amorphous InGaZnO4 (cooled at 270 K/ps), hydroxyl's O at interstitial H (charge +1) / HSE06 ΔSCF on r²SCAN geometries (remark: a learned potential made the glass; some sites include a lasting rearrangement of the glass) / 1σ spread of the O 1s core-level binding-energy shift over 32 sites: 0.50 eV